Formula  Space group  Case  Functional  Remark  Result
Mg4PdZn2 (0001)  R-3m  d_slab = 14.4 Å  hybrid DFT (HSE06)  -  WF 3.4 eV
CdS3TeZn3  P3m1  neutral Zn vacancy (site 4 of 6), 48-atom cell, chemical potentials of the pure elements  DFT (PBEsol)  -  formation enthalpy 3.0 eV
AlLa2Si (0 1 0)  Pmc2_1  d_slab = 18.2 Å  HISS+SOC  doubtful: it includes the strain energy of another functional's geometry  surface formation energy 1.2 J/m^2
Ga6Sn (1 0 1)  P4/nbm  d_slab = 4.7 Å  hybrid DFT (HSE06)  -  WF 4.2 eV
ordered GaP0.5Sb0.5 (11-20)  P3m1  d_slab = 8.1 Å  DFT (r2SCAN)  -  calculated band-gap energy 1.3 eV
α-PbO2-type O2Sn  Pbcn  Ti substitutional on Sn, sublattice concentration 1/8  DFT (r2SCAN)  -  length of lattice vector a 4.712 Å; unit-cell edge length b 5.719 Å; cell parameter along the c axis 5.192 Å; average bond length at the dopant site (6 nearest neighbors) 1.990 Å; ΔV_atom/V_atom -1.718 %
Ag6Al  R-3  -  DFT-LDA  -  electronic density of states near the Fermi level (within about 0.4 eV) 0.279 states/eV per atom
Co2N  Pnnm  -  PBEsol+DMFT  -  highest long-lived on-site d-electron moment in the paramagnetic (PM) phase 0.307 Bohr magnetons; instantaneous d-shell moment (maximum over sites) 1.552 Bohr magnetons; quasiparticle mass renormalisation 1.664
RbAgF2  R-3m  (10-10) surface, 3.5 Å film  DFT (PBEsol)  -  IP 4.9 eV
AsO3Sc  R3m  -  rSCAN  -  electron band mass 1.08 m₀
In4Se3S2  C2/m  Zn substituting for In (next to 3 S and 3 Se), 1 in 12  r²SCAN+SOC  -  electronic density of states near the Fermi level (within about 0.4 eV) 0.209 states/eV per atom
AsGaInN (11-20)  R3m  d_slab = 7.4 Å  DFT (r2SCAN)  -  average nearest-neighbour interatomic distance 2.117 Å; distance between the top and bottom atomic planes of the slab 7.165 Å; minimum interatomic distance 1.863 Å
CoMo2NiSi2  R3m  Zn substitutional on Si (4-fold site), sublattice concentration 1/8  DFT (r2SCAN)  -  substitution energy 0.6 eV
Fe-langasite Fe3O14SbSi2Sr3  -  Ni substitutional on Fe, sublattice concentration 1/6  r²SCAN+rVV10  not the ground state  total spin magnetic moment of the cell 28 Bohr magnetons; maximum site-projected spin moment 3.899 Bohr magnetons
CaF12Sb2  C2  -  HSEsol  -  electron band mass 0.81 m₀
IrNbTiV  -  (110) surface slab, ≈13-Å-thick layer  optB88-vdW  -  calculated band-gap energy 0.0 eV
Sc2SeSi (0 0 1)  Cmcm  d_slab = 5.6 Å  DFT (PBEsol)  -  calculated band-gap energy 0.0 eV
Ca2Ge4Pt3Zr  P-4m2  neutral Pt vacancy (8-fold site), 30-atom cell, chemical potentials of the pure elements  OFR2  doubtful: it includes the strain energy of another functional's geometry  formation enthalpy 2.6 eV
AlO3Sc (0 1 0)  P2_1/m  d_slab = 9.7 Å  DFT (r2SCAN)  -  surface formation energy 1.7 J/m^2
LaAuS2  Pmma  -  DFT (PBEsol)  -  bulk modulus K 53 GPa
InMgRhZr  F-43m  Hf substitutional on Zr, sublattice concentration 1/16  MN12-SX  -  calculated largest spacing between adjacent energy levels near the Fermi level 0.848 eV; calculated electronic gap between occupied and empty levels 0.848 eV
PtSe2TaTe2  P-3m1  -  rVV10  -  electronic density of states near the Fermi level (within about 0.4 eV) 0.426 states/eV per atom
L10 HgPt (1 1 0)  -  d_slab = 12.6 Å  r²SCAN+rVV10  -  surface formation energy 1.3 J/m^2
thortveitite-type In2O7Si2  -  Pt substitutional on In, sublattice concentration 1/6  DFT (PBEsol)  -  substitution energy 5.0 eV